Crystal  Space group  System  Theory  Remark  Result
Hf4Ta2Al3C3  C2/c  neutral Al-on-Ta antisite (AlTa), 24-atom cell, chemical potentials of the pure elements  r2SCAN+SOC  doubtful: it includes the strain energy of another functional's geometry  E_f 1.9 eV
Fe5Ga(1 0 0) slab  C2/m  film thickness 10.4 Å  r²SCAN  -  nearest-neighbor distance averaged over all atoms 2.412 Å; film thickness (nucleus to nucleus) 9.170 Å; smallest interatomic separation 2.293 Å
NbS (niobium monosulfide)  P-6m2  Nb-site Fe (FeNb), with 5.56% iron  PBEsol+DMFT  -  long-time d-shell moment in the paramagnet (maximum over sites) 0.454 Bohr magnetons; largest instantaneous d-electron local moment 1.785 Bohr magnetons
ordered Cs1.5Na1.5As  R-3m  neutral vacant Na site (VNa), 32-atom cell, chemical potentials of the pure elements  r2SCAN+D3(BJ)  -  E_f 1.3 eV
Y2Sc2BBr5  C2/m  Br-site Se (SeBr) (next to 3 Sc and 1 Y), 1 in every 15 substituted  r²SCAN  -  ΔE_sub -0.3 eV
2H-BaNiO3  P63/mmc  Be substituting for O, 1 in 18  DD-r2SCANH  doubtful  calculated largest energy gap near the Fermi level 0.947 eV
CeMnFeGe2  I-4m2  -  SCAN+rVV10  -  calculated band gap 0.0 eV
FeAl5(0 0 1) slab  Pmma  film thickness 6.9 Å  r²SCAN  -  N(E) within ~0.2 eV of EF 0.487 states/eV per atom
HfIrIn(10-10) slab  P-62m  film thickness 22.1 Å  r²SCAN  -  E_vac − EF 4.2 eV
Sc3AsS  P21/m  -  r²SCAN  -  crystallographic density Dx 3.940 g cm⁻³; nearest-neighbor distance averaged over all atoms 2.592 Å; a 7.308 Å; unit-cell edge length b 3.699 Å; cell length c 7.598 Å; ∠(a, c) of the conventional cell 96.97 degrees
Sr2Zn4Ga3Ge  C222  -  r²SCAN  -  N(E) within ~0.4 eV of EF 0.336 states/eV per atom
B2 MnPd  Pm-3m  Ag substituting for Pd, 1 in 16  PBEsol  doubtful: the result may have an error that comes from the set-up or the analysis  largest single-site spin moment (m_max) 3.858 Bohr magnetons
ScRh6Ga5(0 1 0) slab  Cmmm  film thickness 19.2 Å  HSE06  -  E_vac − EF 4.9 eV
ordered K0.5Na0.5TlO  Cm  -  WC  -  reciprocal of the direction-averaged inverse hole effective mass 1.570 m₀
FrCdI3  C2/m  -  HSE06  -  calculated band gap 3.8 eV
RhAuCu4  F-43m  -  r²SCAN  -  a 6.749 Å
Sr2IrGe  Amm2  -  PBEsol  -  formation energy per atom -0.4 eV/atom
Cu2SiSe4  I-42m  -  r²SCAN  -  a 5.440 Å; cell length c 10.45 Å
FePd2Zn  -  thin film exposing the (110) face, thickness t ≈ 8 Å  r²SCAN  -  N(E) within ~0.2 eV of EF 0.504 states/eV per atom; spin polarization around the Fermi energy -61.57 %; largest single-site spin moment (m_max) 3.342 Bohr magnetons
BeP2  C2/c  -  PBEsol  -  calculated largest energy gap near the Fermi level 0.704 eV; calculated E_gap (HOMO-LUMO) 0.704 eV
Pt2AuSn4  R-3m  Sn-site Al (AlSn) (6-fold site), 1 in every 16 substituted  SOGGA  -  N(E) within ~0.4 eV of EF 0.344 states/eV per atom
Na3Sr3Sb2Bi(10-10) slab  P-62m  film thickness 21.3 Å  HSE06  -  calculated band gap 0.9 eV
orthorhombic ruthenium diboride(1 0 0) slab  -  film thickness 14.3 Å  r²SCAN  -  surface energy per unit area 2.7 J/m2
RhPdZnGa  F-43m  (110) surface, 8.5 Å film  r²SCAN  -  E_vac − EF 4.9 eV